{"compound": "Zr3Cu2AlN", "space_group": "#227", "system": "(100) facet", "method": "DFT-PBEsol", "surface energy [J m⁻²]": 2.2}
{"compound": "Nb2RuB2", "space_group": "#128", "method": "DFT (r2SCAN)", "enthalpy of formation [eV atom⁻¹]": -0.7}
{"compound": "molybdenum ditelluride (MoTe2)", "space_group": "#164", "method": "vdW-DF-cx", "ρ_calc [g/cc]": 7.91, "formation energy with respect to competing phases [meV/atom]": 56, "electronic DOS g(EF) [per eV per atom]": 0.12, "experiment": "MoTe2 (hexagonal, P63/mmc): density = 7.7 g/cm³ (298 K)"}
{"compound": "Cs4Pt3S5", "space_group": "R-3c", "system": "(0001) surface", "method": "DFT (r2SCAN)", "surface energy [J m⁻²]": 0.1}